First-principles data

Compound & Case & Method & Remark & Quadrupole coupling C_Q of ⁶⁷Zn [MHz] \\
\hline
InGaZnO$_4$ with an amorphous structure & Zn atom (bonded to 4 O; 3.42 Å from the defect) at an O vacancy holding one H (charge +1; as H on metal; the missing O was bonded to 2 In and 1 Zn; nearest metals In at 2.1 Å, In at 2.1 Å, Zn at 2.3 Å, Ga at 2.9 Å and Zn at 3.1 Å) & HSE06 on r2SCAN geometries & such values missed their lab check; a learned potential made the glass; the structure isn't a minimum in HSE06 & 17.5 \\